Crystal; Space group; Case; Theory; Result
GdPdSn2 intermetallic; P4/nmm; -; WC; "mean density of states in a window of roughly ±0.2 eV centred on E_F 0.531 states/eV per atom; spin polarization near the Fermi level -6.56 %; maximum spin magnetic moment on a single atom 7.195 μB"
Ag2Al intermetallic; Pmmn; under biaxial strain of -1% in the (001) plane; DFT-PBEsol; "mean density of states in a window of roughly ±0.2 eV centred on E_F 0.314 states/eV per atom; energy relative to the unstrained structure 1.500 meV atom⁻¹; average in-plane normal stress (+ tensile, − compressive) -1.606 GPa"
ordered Mg0.8Hg0.2Te; R-3m; at a pressure of 1 GPa; MACE-MPA-0 (machine-learned potential); V/N 26.8 Å3/atom
Ag2 Cu1 P1 S4; Fmm2; -; DFT-HSE06; "density 4.460 g cm⁻³; average nearest-neighbour interatomic distance 2.221 Å"